Tb5SiTe4 [I4/m, tetragonal] | r2SCAN+rVV10 | elastic shear modulus 37 GPa | Young's modulus E 94 GPa